compound	system	theory	result
second intermediate in the aqueous oxidation of the Ge-H bond of GeF3-H by HO2⁻	3 further explicit waters, etchant at 1 mol/L, multistep oxidation; at this point: adduct	ωB97M-V/SMD//B3LYP-D4	Wiberg bond index of the Ge–H bond to the leaving group 0.87; IAO charge on the central Ge atom 1.57 e; IAO atomic charge on the departing H atom -0.12 e; Wiberg bond index of the newly formed Ge–O bond 0.69
second intermediate in the aqueous oxidation of the Ge-H bond of GeF3-H by H2O2	3 further explicit waters, etchant at 1 mol/L, multistep oxidation; at this point: adduct	ωB97M-V/SMD//B3LYP-D4	Wiberg bond index of the Ge–H bond to the leaving group 0.85; IAO charge on the central Ge atom 1.53 e; IAO atomic charge on the departing H atom -0.14 e